DFT results

[r²SCAN on HSE06 geometries] wurtzite aluminium nitride, (Ge_Al + V_Al) complex, charge -1, spin 1/2, about Cs symmetry, nucleus: Al with 4 N at 1.89 to 1.91 Å, 2.79 Å from the atom with the most spin: quadrupole coupling eQVzz/h of ²⁷Al = 2.63 MHz, net spin on the atom (in its Voronoi cell) = -0.002 electrons
[HSE] α-aluminium oxide (R-3c), Ni_Al defect, charge -1, spin 1, about C3 symmetry, nucleus: Al with 6 O at 1.89 to 1.94 Å, 2.62 Å from the atom with the most spin: quadrupole coupling eQVzz/h of ²⁷Al = 1.35 MHz, field-gradient asymmetry η = 0.00, net spin on the atom (in its Voronoi cell) = -0.002 electrons, net p spin on the atom (in its PAW sphere) = -0.001 electrons
[HSE] hafnium zirconate (Pc), (Al_Zr + N_O) complex, polar orthorhombic phase, Hf and Zr in alternate (001) planes, charge -1, spin 1/2, on the O site with 1 Hf and 2 Zr at a mean 2.11 Å, about C1 symmetry, nucleus: Al with 5 O at 1.92 to 2.06 Å and 1 N at 1.97 Å, part of the defect, 1.97 Å from the atom with the most spin: quadrupole coupling eQVzz/h of ²⁷Al = -6.37 MHz, field-gradient asymmetry η = 0.45, net spin on the atom (in its Voronoi cell) = -0.003 electrons, net s spin on the atom (in its PAW sphere) = -0.004 electrons, net p spin on the atom (in its PAW sphere) = -0.004 electrons, net d spin on the atom (in its PAW sphere) = 0.001 electrons